First-principles data

A (100) slab of CaGeMg [Pnma] (14.8 Å film) was studied in hybrid DFT (HSE06), where its surface energy γ equals 0.86 J/m^2.